formula, space group, system, functional, remark, result, experiment
TiNb5W2Al4, "I4mm, #107", -, mTASK, -, N(E) within ~0.4 eV of E_F 0.613 states/eV per atom, -
ordered ZrSi0.5Ge0.5O4, "I-4m2, #119", -1% (110) biaxial strain, SevenNet-l3i5 (machine-learned potential), -, total energy per atom referenced to zero strain 2.117 meV/atom; mean in-plane stress σ_∥ (positive = tensile) -2.888 GPa, -
Ca2CdTe2S, "Immm, #71", -, DFT-PBEsol, -, atomic volume 27.4 Å^3/atom, -
BaYPd2Al4, "Amm2, #38", -, DFT (r2SCAN), -, N(E) within ~0.2 eV of E_F 0.515 states/eV per atom, -
Mg2YSbO6, "R-3, #148", -, EV93, -, electron effective mass 0.47 m0, -
NiAs-type NbS, -, uniaxial [1-100] strain of -2%, DFT (r2SCAN), -, lowest Γ-point phonon frequency excluding acoustic modes (imaginary reported as negative) 139.6 cm⁻¹, -
Pd2Si, Fm-3m, -, hybrid DFT (HSE06), doubtful: it includes the strain energy of another functional's geometry, enthalpy of formation -0.74 eV per atom, Pd2Si (P-62m): formation enthalpy = -240 kJ/mol (298 K)
AuGaSiSe4, I-4, -, hybrid DFT (HSE06), -, calculated band gap 2.11 eV, -
Na2HgBr2I2, "P1, #1", in the unit cell of Ag2HgBr2I2, PET-OMat-S (machine-learned potential), -, lowest Γ-point phonon frequency excluding acoustic modes (imaginary reported as negative) 27.33 cm⁻¹, -
IrSi, P4/nmm, -, DFT (r2SCAN), -, crystal density 13.16 g/cm^3; average nearest-neighbour interatomic distance 2.411 Å; lattice constant a 3.245 Å; c 5.280 Å; average Ir-site bond length (6 nearest neighbors) 2.509 Å, "IrSi (MnP type, Pnma): density = 13.067 g/cm³ (X-ray density)"
Ag2TeI4, "I4/m, #87", -, DFT (r2SCAN), without LO-TO splitting, highest phonon wavenumber at q = 0 (without LO–TO splitting) 134 cm⁻¹, -
CaPbTe2, "Cmmm, #65", -, DFT (LDA), -, atomic volume 31.3 Å^3/atom, -